formula & symmetry & case & method & result \\
\hline
ScGe$_2$ & No. 63 & -1.6% biaxial strain in the (001) plane & TM & electronic density of states near the Fermi level (within about 0.2 eV) 0.375 states/eV per atom \\
Nb$_4$W$_2$CoNi & No. 166 & - & DFT-LDA & electronic density of states near the Fermi level (within about 0.2 eV) 0.913 states/eV per atom; spin polarization near E$_F$ 13.48 %; maximum spin magnetic moment on a single atom 0.659 Bohr magnetons \\